The band of the bend of OH bonded to Si (mixed with the Si-O stretch of OH bonded to Si; the lower in wavenumber of 2 such; 3 modes per cell) at the reacting site before the step O-MoOCl3* + H → O-MoOCl2* + HCl (earlier: MoOCl4 binds at O-H and loses Cl as HCl) on α-cristobalite SiO2(101) with 4.9 single silanols per nm² (1.6 nm² cell) was studied in PBEsol (remark: not checked against measurements; rough, from few k-points), where its infrared intensity (per cell, summed over both in-plane directions) equals 530 km/mol.

The band of the N-H stretch of hydrogen-bonded NH bonded to two Si (one mode per cell) at the reacting site after the step N-H* + SiPh(OMe)3 → N-SiPh(OMe)2* + MeOH on β-phase Si3N4 (0001) surface with areal densities of 6.0 NH2/nm² and 6.0 NH/nm² (cell area 1.5 nm²) was studied in PBEsol (remark: not checked against measurements; the product may have lower forms), where its infrared intensity (per cell, field normal to the surface) equals 91 km/mol.

The band of the antisymmetric Si-H stretch of SiH3 bonded to Si (2 modes per cell) at the reacting site after the step SiH3Cl(g) → SiH3* + Cl* (at the two atoms of one dimer (bare Si and bare Si)) on otherwise H-covered Si(001)-2×1 (2.4 nm² cell) was studied in rev-vdW-DF2 (remark: not checked against measurements; the product may have lower forms), where its infrared intensity (per cell, field normal to the surface) equals 9.5 km/mol.

Within rev-vdW-DF2, the band of the umbrella of CH3 bonded to Si (3 modes per cell) at the reacting site after the step N-H* + SiMe3(NMe2) → N-SiMe3* + HNMe2 on NH2/H-terminated GaN(10-10) (one NH2 on each surface Ga, one H on each surface N) (cell area 1.0 nm²) (remark: not checked against measurements; the product may have lower forms) is found to have an infrared intensity (per cell, field normal to the surface) of 15 km/mol.

Within r²SCAN+rVV10, the band of the skeletal bend at CH bonded to two C (mixed with the C-C stretch of CH bonded to two C; bend of CH bonded to two C; the highest in wavenumber of 4 such; one mode per cell) at the reacting site after the step O-H* + SiPh(OMe)3 → O-SiPh(OMe)2* + MeOH on hydroxylated α-Al2O3(0001), with 15.3 bridging OH per nm² (1.4 nm² cell) (remark: not checked against measurements; the product may have lower forms) is found to have an infrared intensity (per cell, field normal to the surface) of 0.9 km/mol.

Within r²SCAN+rVV10, the band of the antisymmetric C-H stretch of CH3 bonded to N (2 modes per cell) at the reacting site before the step NMe2* + H* → HNMe2 (earlier: HNMe2 dissociates at a bond to H) on adsorbate-free Ru(0001) (cell area 1.0 nm²) (remark: not checked against measurements) is found to have an infrared intensity (per cell, field normal to the surface) of 0.0 km/mol.

Within PBEsol, the band of the Mo-C stretch of C bonded to Mo and O (mixed with the skeletal bend at C bonded to Mo and O; the lower in wavenumber of 2 such; one mode per cell) at the reacting site after the step Mo(CO)6 → Mo(CO)5* + CO on hydroxylated monoclinic HfO2(-111), with 2.3 terminal OH and 2.3 bridging OH per nm² (1.3 nm² cell) (remark: not checked against measurements; the product may have lower forms) is found to have an infrared intensity (per cell, field normal to the surface) of 1.0 km/mol.

The band of the Si-O stretch of OH bonded to Si (3 modes per cell) at the reacting site before the step O-H* + SiMe3(NMe2) → O-SiMe3* + HNMe2 on 4H-SiC(0001) with one Si–OH bond at every outermost Si atom (cell area 1.0 nm²) was studied in PBEsol (remark: not checked against measurements; an idealized termination; rough, from few k-points), where its infrared intensity (per cell, summed over both in-plane directions) equals 49 km/mol.

Within PBEsol, the band of the Ga-O stretch of OH bonded to Ga (the lower in wavenumber of 2 such; one mode per cell) at the reacting site before the step O-H* + O-ZnEt* → (O)2Zn* + C2H6 (earlier: ZnEt2 binds at O-H and loses Et as C2H6) on amorphous InGaZnO4 with 6.9 OH per nm² (1.2 nm² cell) (remark: not checked against measurements; one small patch, and a learned potential made the glass; rough, from few k-points) is found to have an infrared intensity (per cell, summed over both in-plane directions) of 5.8 km/mol.

The band of the umbrella of CH3 bonded to N (mixed with the antisymmetric deformation of CH3 bonded to N; 3 modes per cell) at the reacting site before the step NMe2* + H* → HNMe2 (earlier: HNMe2 dissociates at a bond to H) on bare Ir(111) (1.0 nm² cell) was studied in rev-vdW-DF2 (remark: not checked against measurements), where its infrared intensity (per cell, field normal to the surface) equals 1.7 km/mol.

The band of the C-H stretch of CH3 bonded to C (one mode per cell) at the reacting site after the step Pt(MeCp)Me3 → Pt(MeCp)Me2* + Me* on adsorbate-free Mo(110) (cell area 1.1 nm²) was studied in rev-vdW-DF2 (remark: not checked against measurements; other bonds also changed, which the equation doesn't show; the product may have lower forms), where its infrared intensity (per cell, field normal to the surface) equals 1.2 km/mol.